1. GaAl7P7As in Cm, neutral P vacancy (site 7 of 7), 32-atom cell, from the pure elements: r2SCAN meta-GGA formation energy E_f 4.14 eV
2. yttrium scandium aluminum nitride Y₂Sc₃AlN₆ in C2, neutral Al-site vacancy (V_Al), pure-element reservoirs, 48-atom supercell: DFT (PBEsol) formation energy E_f 6.70 eV
3. PtZn₂Al intermetallic in P6₃/mmc, neutral Al-site vacancy (V_Al), pure-element reservoirs, 32-atom supercell: vdW-DF-cx (remark: doubtful: it includes the strain energy of another functional's geometry) formation energy E_f 2.19 eV
4. NbHf₂SiC₄ in Pmc2₁, neutral Si-site vacancy (V_Si), pure-element reservoirs, 32-atom supercell: DFT-LDA (remark: doubtful: it includes the strain energy of another functional's geometry) formation energy E_f 4.15 eV